{"compound": "interstitial O near the interface of amorphous HfO2 on amorphous In2O3", "system": "1.1 Å into the amorphous In2O3 from interface 2, bonded to 2 In + 1 O at charge +2, bonded to 1 Hf + 3 In at charge -2", "method": "HSE06", "remark": "one site in one model; shallow levels aren't counted; includes a wider rearrangement of the stack; the defect moves or rebonds away from this site; its depth differs with its charge", "lowest-formation-energy charge state with the Fermi level at the valence band edge of amorphous In2O3 [e]": 2, "q(EF = E_CBM), a-In2O3 [e]": -2}